{"formula": "Al2GeS", "sg": "I-42d", "xc": "r2SCAN shifted to the HSE06 gap", "ordinary refractive index at 589 nm": 3.33, "n (E ∥ c, λ = 589 nm)": 3.44}
{"formula": "BaCd(SO4)2", "sg": "C2/m", "xc": "hybrid DFT (HSE06)", "calculated band gap Eg [eV]": 6.3}